Simulation summary

compound & symmetry & case & theory & energy relative to the R-3m order with 43% unlike pairs [meV/atom] \\
\hline
Zn₃Mg₄O₇ & R3̄m & R3̄m configuration, 29% heteroatomic pairs & MACE-MPA-0 (machine-learned potential) & 2.207 \\